Compound & Space group & Functional & Bulk modulus [GPa] \\
\hline
orthorhombic Co$_2$GaZr$_2$ & Immm, #71 & DFT (r2SCAN) & 142 \\
rhombohedral Cu$_3$Se$_3$Tl & R-3, #148 & DFT (r2SCAN) & 37 \\
monoclinic GeSc$_6$Te$_5$ & C2/m, #12 & DFT (r2SCAN) & 65 \\
orthorhombic Lu$_7$Ni$_2$Te$_2$ & Imm2, #44 & DFT (r2SCAN) & 69 \\
tetragonal AsGeTa & P4/nmm, #129 & r2SCAN+rVV10 & 162 \\
orthorhombic CaPb$_3$Te$_4$ & Cmmm, #65 & DFT (r2SCAN) & 42 \\
half-Heusler FeSbTi & - & DFT (r2SCAN) & 102 \\
tetragonal As$_2$BeGe & I-42d, #122 & DFT (r2SCAN) & 77 \\
orthorhombic ordered Cd$_{0.75}$Zn$_{0.25}$S & Pmn2$_1$, #31 & DFT (r2SCAN) & 64 \\
cubic Al$_5$CuO$_8$ & F-43m, #216 & r2SCAN+rVV10 & 217 \\
trigonal AlMn$_8$Zr$_3$ & P3m1, #156 & DFT (r2SCAN) & 77 \\
trigonal Nb$_2$O$_9$Sr$_3$Zn & P-3m1, #164 & DFT (r2SCAN) & 157 \\
tetragonal Co$_3$CuSc$_4$ & P4/mmm, #123 & DFT (r2SCAN) & 99 \\
TiPt12In3 & P4/mmm & DFT (r2SCAN) & 227 \\
GaVO4 & I-4 & DFT (r2SCAN) & 9 \\
tetragonal NiPt$_{15}$Si$_8$ & I-4m2, #119 & DFT (r2SCAN) & 224 \\
tetragonal Ba$_3$GeO$_5$ & I4/mcm, #140 & r2SCAN+rVV10 & 82 \\
tetragonal AlLa$_5$Te$_4$ & I4/m, #87 & r2SCAN+rVV10 & 56 \\
Cu3Au-type InNi$_3$ & - & DFT (r2SCAN) & 173 \\
tetragonal ordered BeTe$_{0.5}$Se$_{0.5}$ & I-42d, #122 & r2SCAN+rVV10 & 70 \\
hexagonal C$_2$GaV$_3$ & P6$_3$/mmc, #194 & DFT (r2SCAN) & 216 \\
orthorhombic CuSn$_2$Sr & Cmcm, #63 & r2SCAN+rVV10 & 57 \\
orthorhombic Ga$_2$La$_5$Rh & Pbam, #55 & DFT (r2SCAN) & 47 \\
orthorhombic AgGa$_5$Se$_8$ & Amm2, #38 & r2SCAN+rVV10 & 46 \\
rhombohedral InSbTe$_3$ & R-3m, #166 & r2SCAN+rVV10 & 30 \\
tetragonal RhScZn & I4mm, #107 & DFT (r2SCAN) & 128 \\
LiFe47Ge16 & I4/mmm & DFT (r2SCAN) & 158 \\
tetragonal ordered Mg$_{0.8}$Cd$_{0.2}$Se & I-4, #82 & r2SCAN+rVV10 & 51 \\
tetragonal SrZn$_{11}$ & I4$_1$/amd, #141 & DFT (r2SCAN) & 82 \\
tetragonal PbSnTe$_6$Tl$_8$ & I4/m, #87 & r2SCAN+rVV10 & 33 \\
Zr3TaSe8 & R-3m & DFT (r2SCAN) & 26 \\
monoclinic Bi$_3$S$_2$Se$_2$ & C2/m, #12 & r2SCAN+rVV10 & 38 \\